{"formula": "cuprous oxide", "sg": "Pn-3m", "case": "Pt substituting for Cu", "xc": "DD-RSH-CAM", "remark": "this charge state isn't settled", "d_NN(Pt–O) at q = 0 [angstrom]": 2.02, "Pt off-site displacement, q = 0 [angstrom]": 0.00, "d_NN(Pt–O) at q = -1 [angstrom]": 2.02, "Pt off-site displacement, q = -1 [angstrom]": 0.00}
{"formula": "rutile titanium dioxide", "case": "Pt substituting for Ti", "xc": "DD-RSH-CAM", "d_NN(Pt–O) at q = +2 [angstrom]": 1.93, "Pt off-site displacement, q = +2 [angstrom]": 0.01, "d_NN(Pt–O) at q = +1 [angstrom]": 1.93, "Pt off-site displacement, q = +1 [angstrom]": 0.01, "d_NN(Pt–O) at q = 0 [angstrom]": 1.99, "Pt off-site displacement, q = 0 [angstrom]": 0.00}
{"formula": "β-gallium oxide", "case": "Pt substituting for Ga, on the 4i site with 6 O neighbours at a mean 2.00 Å", "xc": "r²SCAN", "remark": "this charge state isn't settled", "d_NN(Pt–O) at q = 0 [angstrom]": 2.02, "Pt off-site displacement, q = 0 [angstrom]": 0.06}
{"formula": "indium gallium zinc oxide", "sg": "R3m", "case": "Pt substituting for Zn", "xc": "r²SCAN", "d_NN(Pt–O) at q = +3 [angstrom]": 1.92, "Pt off-site displacement, q = +3 [angstrom]": 0.22, "d_NN(Pt–O) at q = +2 [angstrom]": 1.99, "Pt off-site displacement, q = +2 [angstrom]": 0.17, "d_NN(Pt–O) at q = +1 [angstrom]": 2.04, "Pt off-site displacement, q = +1 [angstrom]": 0.33}
{"formula": "zirconia", "sg": "Pca2_1", "case": "Pt interstitial defect", "xc": "r²SCAN", "remark": "this charge state isn't settled", "d_NN(Pt–O) at q = +5 [angstrom]": 1.97, "d_NN(Pt–O) at q = +4 [angstrom]": 1.98, "d_NN(Pt–O) at q = 0 [angstrom]": 1.95, "d_NN(Pt–Zr) at q = -4 [angstrom]": 2.41}
{"formula": "wurtzite zinc oxide", "case": "Pt interstitial defect", "xc": "HSE", "remark": "this charge state isn't settled", "d_NN(Pt–O) at q = +4 [angstrom]": 2.03, "d_NN(Pt–O) at q = +2 [angstrom]": 2.02}
{"formula": "alpha-alumina", "case": "Pt substituting for Al", "xc": "r²SCAN", "d_NN(Pt–O) at q = +2 [angstrom]": 1.93, "Pt off-site displacement, q = +2 [angstrom]": 0.08, "d_NN(Pt–O) at q = +1 [angstrom]": 2.00, "Pt off-site displacement, q = +1 [angstrom]": 0.07, "d_NN(Pt–O) at q = 0 [angstrom]": 2.01, "Pt off-site displacement, q = 0 [angstrom]": 0.02}